First-principles data

compound, case, functional, Ga–C distance (center to ligand) [Å], d(Ga–N) [Å], C–Ga–N interatomic angle [°]
gaseous GaMe(NHMe)⁻, "singlet, anion of: methyl(methylamido)gallium", ωB97X-D3(BJ), 2.097, 1.931, 94